Simulation summary

HSE06 run on 4H-SiC, defect pair of chlorine at the carbon position and a silicon-site vacancy, Si_h–C_k site pair, total magnetization 1 μ_B (q = +2) and 2 μ_B (q = +1) (remark: the spin is unsure; may be a broken-symmetry spin state; such energies were too low in their lab check) finished: E_em^vert (e⁻ capture, initial q = +2) = 2.02 eV, vertical absorption energy for exciting an electron from the defect at charge +1 to the conduction band = 2.57 eV, E_em for hole capture at q = +1 (vertical, if radiative) = 0.57 eV, vertical photoionization energy for hole emission from charge state +2 = 1.12 eV